## NiInF₆ in R3̄, spins alternating (0001) planes
HSE06 results
net magnetic moment μ: 0.00 Bohr magnetons per atom

## NiPt₄Mn₃ in Cmmm
r²SCAN results
net magnetic moment μ: 0.00 Bohr magnetons per atom

## MnFe₂ in P3̄m1
LDA results
net magnetic moment μ: 1.40 Bohr magnetons per atom

## CoTi₂ in I4/mmm, +1.2% uniaxial strain along [110]
HSE06 results
net magnetic moment μ: 0.16 Bohr magnetons per atom

## FeCuSr₂O₃Se in P4/nmm
r²SCAN results
net magnetic moment μ: 0.61 Bohr magnetons per atom

## RhFe₇V₄Si₄ in P4̄3m
LDA results
net magnetic moment μ: 0.26 Bohr magnetons per atom

## Fe₄O₅ in I4/m
r²SCAN results
net magnetic moment μ: 2.00 Bohr magnetons per atom

## AlFe₂Ge in Fmm2, spins alternating (001) planes
GGA-PBEsol results
remark: doubtful
net magnetic moment μ: 0.03 Bohr magnetons per atom

## VZrHf₂Se₈ in C2/m
BEEF-vdW results
net magnetic moment μ: 0.10 Bohr magnetons per atom

## Co₂RuMgC in P4/mmm, +1.5% biaxial strain in the (001) plane
GGA-PBEsol results
net magnetic moment μ: 0.38 Bohr magnetons per atom

## Co₂Ni₃Mo in P6̄m2
GGA-PBEsol results
net magnetic moment μ: 0.77 Bohr magnetons per atom

## Al₂Cu₄Co in I4mm
r²SCAN results
net magnetic moment μ: 0.26 Bohr magnetons per atom

## Ag₅Cr in Cmmm, spins parallel
LDA results
net magnetic moment μ: 0.68 Bohr magnetons per atom

## FeAcO₆I in P312
GGA-PBEsol results
net magnetic moment μ: 0.00 Bohr magnetons per atom

## Ga₂Co₂Se₅ in P3̄m1, at 4.5 GPa
v2-sregTM results
net magnetic moment μ: 0.22 Bohr magnetons per atom

## Pd₂Co₉Fe in P3m1, on the lattice of FeCo9Ni2
HSE03 results
remark: doubtful: the cell isn't fully relaxed
net magnetic moment μ: 1.76 Bohr magnetons per atom

## V2TeSe6 in P-31m
rev-vdW-DF2 results
net magnetic moment μ: 0.23 Bohr magnetons per atom

## HfCrPt6 in P4/mmm
WC results
net magnetic moment μ: 0.36 Bohr magnetons per atom

## TaFeSr₂O₆ in P4/mmm
LDA (VWN) results
net magnetic moment μ: 0.36 Bohr magnetons per atom

## Fe7Pt in Pmmm
r²SCAN results
net magnetic moment μ: 2.49 Bohr magnetons per atom

## RhCo4Ni in P3m1
GGA-PBEsol results
net magnetic moment μ: 1.33 Bohr magnetons per atom

## PdPt₂Co in P4/mmm, spins parallel
OFR2 results
net magnetic moment μ: 0.72 Bohr magnetons per atom

## CoKSe₂ in C2/c
vdW-DF-C09 results
remark: not the ground state
net magnetic moment μ: 0.00 Bohr magnetons per atom

## CrCaF₆ in Fm3̄m
r2SCAN+SOC results
net magnetic moment μ: 0.25 Bohr magnetons per atom